When hexagonal NbRuSi (P6̄m2, No. 187) is calculated with rev-vdW-DF2, the formation energy is -0.50 eV/atom.
We ran r2SCAN on rhombohedral In₂BAlAs₄ (R3m, No. 160) and found that its formation energy is -0.13 eV/atom.